DFT results

amorphous InGaZnO4, In atom (neighbours O at 2.15, 2.17, 2.18, 2.21, 2.23 and 2.24 Å; nearest metal Zn at 3.07 Å; 6.02 Å from the defect) at an O vacancy holding one H (charge 0; as H on metal; the missing O was bonded to 2 In, 1 Ga and 1 Zn; nearest metals Ga at 2.1 Å, In at 2.2 Å, Zn at 2.3 Å, In at 2.3 Å and Zn at 3.3 Å); r2SCAN (remark: a learned potential made the glass; the structure isn't a minimum in HSE06; it may ionize in a larger cell; this form is never the stable one in HSE06); N_s↑ − N_s↓ in the atom's PAW sphere: 0.003 electrons; p spin population ρ_p inside the atom's PAW sphere: 0.001 electrons; atomic d spin population ρ_d within the PAW radius: 0.000 electrons
amorphous Ga-Zn oxide (Ga:Zn = 1:1), Zn atom (neighbours O at 1.94, 1.95 and 1.96 Å; nearest metal Ga at 2.71 Å; 2.39 Å from the defect) at an O vacancy holding two H (charge +1; as H2; the missing O was bonded to 2 Ga and 2 Zn; nearest metals Ga at 1.9 Å, Zn at 2.4 Å, Zn at 3.0 Å, Zn at 3.0 Å and Ga at 3.1 Å); LAK on r2SCAN geometries (remark: a learned potential made the glass; this form is never the stable one in HSE06); N_s↑ − N_s↓ in the atom's PAW sphere: 0.025 electrons; p spin population ρ_p inside the atom's PAW sphere: 0.024 electrons; atomic d spin population ρ_d within the PAW radius: 0.014 electrons